Compound	Space group	Method	Result
tetragonal ScMn<sub>4</sub>Si<sub>2</sub>	#136	r2SCAN	nearest neighbours (Mn–Si) 2.43 Å; nearest neighbours (Sc–Si) 2.89 Å
rhombohedral SrNiCuIn	#160	r2SCAN	nearest neighbours (Ni–In) 2.56 Å; nearest neighbours (Cu–In) 2.60 Å; nearest neighbours (Sr–Ni) 2.92 Å